When the (110) surface of NbRu2RhAl2 in P4mm (6.5 Å film) is calculated with DFT (r2SCAN), the density of states within about 0.2 eV of the Fermi level is 0.663 states/eV per atom. We ran HISS on the Ba3Zn4Ge2 (110) surface in #12 (16.5-Å-thick slab) and found that its density of states within about 0.2 eV of the Fermi level is 0.457 states/eV per atom. When the hexagonal VB2 (10-11) surface (3.9-Å-thick slab) is calculated with DFT (PBEsol), the density of states within about 0.2 eV of the Fermi level is 0.344 states/eV per atom. When the (110) surface of CuAu5Sn4 in I4 (17.8 Å film) is calculated with hybrid DFT (HSE06), the density of states within about 0.2 eV of the Fermi level is 0.349 states/eV per atom. We ran hybrid DFT (HSE06) on the (100) surface of Sc2MnRh3 in Cmmm (8.7 Å film) and found that its density of states within about 0.2 eV of the Fermi level is 0.335 states/eV per atom, its spin polarisation near the Fermi level is -14.01 % and its largest spin moment on one atom is 4.521 μB. We ran DFT (r2SCAN) on the LaIrSn3 (100) surface in #107 (7.1-Å-thick slab) and found that its density of states within about 0.2 eV of the Fermi level is 0.464 states/eV per atom. We ran DFT (r2SCAN) on ScPtSn in #186 and found that its density of states within about 0.2 eV of the Fermi level is 0.645 states/eV per atom. When the Ti6Sn2O (0001) surface in #164 (14.2-Å-thick slab) is calculated with hybrid DFT (HSE06), the density of states within about 0.2 eV of the Fermi level is 0.564 states/eV per atom. When the Ti2Mo2N3 (100) surface in #139 (8.4-Å-thick slab) is calculated with DFT (PBEsol), the density of states within about 0.2 eV of the Fermi level is 0.499 states/eV per atom. When the LaTiGe (100) surface in #129 (8.2-Å-thick slab) is calculated with DFT (r2SCAN), the density of states within about 0.2 eV of the Fermi level is 0.522 states/eV per atom, the spin polarisation near the Fermi level is 1.74 % and the largest spin moment on one atom is 0.759 μB. We ran DFT (PBEsol) on Hf2Nb2C3 in #12 and found that its density of states within about 0.2 eV of the Fermi level is 0.302 states/eV per atom, its shear modulus (Hill average) is 146.1 GPa, its Young's modulus (Hill average) is 359.0 GPa, its Poisson's ratio (Hill average) is 0.229, its longitudinal speed of sound in a polycrystal is 6.306 km/s and its transverse speed of sound in a polycrystal is 3.740 km/s. When CaMgIn in #129 is calculated with DFT (r2SCAN) (remark: doubtful), the density of states within about 0.2 eV of the Fermi level is 0.398 states/eV per atom. When the (100) surface of SrSnS2F in P4/nmm (5.8 Å film) is calculated with SCAN+rVV10, the density of states within about 0.2 eV of the Fermi level is 0.333 states/eV per atom. We ran DFT (PBEsol) on the (001) surface of La3Au2Si4 in C2/m (8.3 Å film) and found that its density of states within about 0.2 eV of the Fermi level is 0.719 states/eV per atom. When the La5AgZn4 (110) surface in #123 (5.3-Å-thick slab) is calculated with DFT (r2SCAN) (remark: doubtful: the cells may differ in a second way, such as a distortion that only some of them made, so their differences needn't come from the stated change), the density of states within about 0.2 eV of the Fermi level is 1.365 states/eV per atom. We ran r²SCAN+rVV10 on a sheet of Na2TcI6 in R-3 (2 layers) and found that its density of states within about 0.2 eV of the Fermi level is 1.109 states/eV per atom.